## ordered Ag₂Al₀.₅Ga₀.₅ (space group P321)
WC results
remark: doubtful: it includes the strain energy of another functional's geometry
energy of formation: -0.1 eV/atom

## CuNiScMg (space group F4̄3m), neutral Ni on the Mg site, 32 atoms per supercell
r2SCAN results
density of states within about 0.4 eV of the Fermi level: 0.643 states/eV per atom